Calculated properties

[r2SCAN meta-GGA] LiO3P in #39: theoretical minimum direct band gap = 6.69 eV
[r2SCAN+rVV10] CI2Sc2 in #166: formation energy from the elements = -1.10 eV/atom
[r2SCAN meta-GGA] GdAu3 in Pm-3m: magnetic moment per atom = 0.00 μB per atom
[r2SCAN+U] barium cerium molybdenum oxide (Ba2CeMoO6) in #128: largest altermagnetic splitting between spin-up and spin-down bands = 0.02 eV, E(lowest non-altermagnetic order) − E(lowest altermagnetic order) = 14.2 meV per magnetic atom